First-principles data

- Os3CuAl6 (space group P4/mmm), compare: mixture: LDA theoretical Kohn–Sham gap in the local-density approximation (LDA) 0.00 eV
- CaSO4 (space group P-6), compare: structure: LDA theoretical Kohn–Sham gap in the local-density approximation (LDA) 3.52 eV
- YNbCo (space group P4/nmm), compare: mixture: LDA theoretical Kohn–Sham gap in the local-density approximation (LDA) 0.00 eV
- Ba5TeS4 (space group R-3m), compare: mixture: LDA theoretical Kohn–Sham gap in the local-density approximation (LDA) 1.18 eV
- TiTa2VCr5 (space group P-3m1), compare: elements: LDA theoretical Kohn–Sham gap in the local-density approximation (LDA) 0.00 eV
- NiZn3 (space group Pm-3m), compare: mixture: LDA theoretical Kohn–Sham gap in the local-density approximation (LDA) 0.00 eV